Computed values

Q: What does HSE06 hybrid DFT give for cubic Ag3AsO4 (silver arsenate) (No. 218)?
A: The ε∞ is 4.02, the n is 2.01, the Δn is 0.000, the electronic zero-frequency reflectivity R(0) is 0.112 and the electronic part of the polarisability (αel) is 13.9 Å³ per formula unit.

Task: estimate the r²SCAN+U result for rhombohedral CaNiF6 (No. 148) (remark: without LO-TO splitting).
Answer: highest-frequency Γ mode without LO–TO splitting 644 cm⁻¹

Task: estimate the r²SCAN and r²SCAN+rVV10 result for rhombohedral CdAlAsSe (No. 160).
Answer: wavenumber of the highest-lying longitudinal polar phonon 377 cm⁻¹

Q: What does r²SCAN with spin–orbit coupling give for hole transport in scheelite-type sodium perrhenate?
A: The thermoelectric power at 600 K and a carrier density of 1e+18 cm⁻³ is 831 μV/K, the thermoelectric power at 600 K and a carrier density of 1e+19 cm⁻³ is 633 μV/K, the thermoelectric power at 600 K and a carrier density of 1e+20 cm⁻³ is 436 μV/K and the thermoelectric power at 600 K and a carrier density of 1e+21 cm⁻³ is 248 μV/K.

Task: estimate the HSE06 with spin–orbit coupling result for hole transport in tetragonal CaTe2 (No. 140).
Answer: thermoelectric power at 900 K and a carrier density of 1e+18 cm⁻³ 26 μV/K, thermoelectric power at 900 K and a carrier density of 1e+19 cm⁻³ 246 μV/K and thermoelectric power at 900 K and a carrier density of 1e+20 cm⁻³ 148 μV/K

Q: What does r²SCAN with spin–orbit coupling give for free carriers (electrons) in rhombohedral CuRhS2 (No. 166) (remark: The undoped crystal's own electrons and holes change the coefficient by 10 μV/K or more up to 10¹⁹ per cm³ at 900 K, and the second set's often at heavier doping and lower temperature too. Those values hang on the gap, and on giving electrons and holes the same relaxation time. r2SCAN usually makes a gap too narrow. HSE06 gives these bands a gap of 1.65 eV)?
A: The maximum PF/τ at 600 K with a Seebeck coefficient of at least 100 μV/K in magnitude is 46 ×10¹⁰ W/(m K² s).

Q: What does r²SCAN+rVV10 give for orthorhombic Cs2Mn3Te4 (No. 72) (T = 300 K)?
A: The lattice thermal conductivity κL is 1.0 W/m·K, the monoisotopic lattice thermal conductivity is 1.1 W/m·K, the lattice thermal conductivity of a polycrystal with 100 nm grains is 0.84 W/m·K, the lattice thermal diffusivity is 0.90 mm²/s, the isochoric heat capacity Cv is 1.16 MJ/(m³ K) and the anharmonic phonon line width in % of frequency (heat-capacity-weighted average) is 1.7.

Q: What does HSE06 with spin–orbit coupling give for hexagonal YAgSi (No. 189)?
A: The undoped Seebeck coefficient at 300 K in the density-of-states scattering model is -27 μV/K, the undoped Seebeck coefficient at 600 K in the density-of-states scattering model is -29 μV/K and the undoped Seebeck coefficient at 900 K in the density-of-states scattering model is -22 μV/K.

Q: What does r²SCAN+rVV10 give for monoclinic Ba2Ag2NpS5 (No. 12)?
A: The Ag RMS displacement per axis at 0 K is 0.048 Å, the Ba RMS displacement per axis at 0 K is 0.040 Å, the Np RMS displacement per axis at 0 K is 0.031 Å and the S RMS displacement per axis at 0 K is 0.053 Å.

Task: estimate the HSE06 hybrid DFT result for orthorhombic In4AsP3 (No. 38).
Answer: ε∞ 9.61, n 3.10, Δn 0.003, electronic zero-frequency reflectivity R(0) 0.262 and electronic part of the polarisability (αel) 37.0 Å³ per formula unit

Task: estimate the HSE06 hybrid DFT result for Ge2Ta2O7 (Cmc21).
Answer: ε∞ 4.96, n 2.23, Δn 0.050, electronic zero-frequency reflectivity R(0) 0.145 and electronic part of the polarisability (αel) 19.7 Å³ per formula unit

Q: What does r2SCAN meta-GGA give for La3CuSnS7 (P63) (at 300 K)?
A: The lattice thermal conductivity κL is 1.8 W/m·K, the monoisotopic lattice thermal conductivity is 1.9 W/m·K, the lattice thermal conductivity of a polycrystal with 100 nm grains is 1.2 W/m·K, the lattice thermal diffusivity is 1.1 mm²/s, the isochoric heat capacity Cv is 1.62 MJ/(m³ K) and the anharmonic phonon line width in % of frequency (heat-capacity-weighted average) is 2.0.

Q: What does r2SCAN meta-GGA give for SrAl2Si2O8 (C2/c)?
A: The ΔHf is -3.26 eV/atom.

Q: What does r2SCAN meta-GGA give for tetragonal ordered CuGa0.5Al0.5Se2 (No. 121) (T = 300 K)?
A: The median mean free path of heat-carrying phonons is 150 nm, the median heat-carrier speed is 2.4 km/s and the κ-weighted median phonon relaxation time is 56 ps.

Q: What does r2SCAN meta-GGA give for YNiP (P63/mmc)?
A: The NN Ni–P separation is 2.24 Å, the NN Y–Ni separation is 2.93 Å and the NN Y–P separation is 2.95 Å.

Q: What does HSE06 hybrid DFT give for electrons in Ba2PrSbO6 (R-3)?
A: The highest power factor normalised by the relaxation time at 300 K is 9.6 ×10¹⁰ W/(m K² s), the highest power factor normalised by the relaxation time at 600 K is 28 ×10¹⁰ W/(m K² s) and the highest power factor normalised by the relaxation time at 900 K is 49 ×10¹⁰ W/(m K² s).